First-principles data

r²SCAN run on cubic trihafnium tetranitride [I-43d, #220], Hf-site Bi (Bi_Hf), site fraction 1/12 finished: lattice constant a = 6.776 angstrom, average distance from the impurity site to the 8 nearest atoms = 2.449 angstrom, ΔV/V (per-atom volumes) = 3.125 %